Computed values

With HSE06 + SOC, we obtain for an In0.5Al0.0625Ga0.4375As/AlAs0.4375Sb0.5625 heterostructure on a (001) InP substrate a conduction-band edge of the second layer above that of the first layer of 0.830 eV, a valence-band edge of the first layer above that of the second layer of -0.0924 eV, a calculated energy gap of the first layer of 0.742 eV and a calculated energy gap of the second layer of 1.48 eV.